Computed values

## Zr-doped InAs (F-43m, 5.6×10²⁰ cm⁻³, 3.12% of In sites substituted), periodic array of neutral dopants, at the undoped r2SCAN+rVV10 lattice, site symmetry 222, no spin-orbit coupling
DFT (r2SCAN) results
remark: not checked against measurements; another form is close in energy, and other methods may prefer it; dopant states pin the Fermi level, so the carrier count is an estimate
dopant scattering potential for electrons (rms matrix element times cell volume, between states 0.90 Å⁻¹ apart and 1.27 eV from the band edge): 120 eV Å³

## rhombohedral InGaZnO$_4$ (R3m) with Mn substituting for 11.1% of the In (1.4×10²¹ dopants per cm³), periodically doped crystal, Ga and Zn segregated by layer, neutral dopants, cell held at the pristine r2SCAN size and shape, no spin-orbit interaction
LAK on r²SCAN geometries results
remark: not checked against measurements
dopant scattering potential for electrons (rms matrix element times cell volume, between states 0.73 Å⁻¹ apart and 1.51 eV from the band edge): 27 eV Å³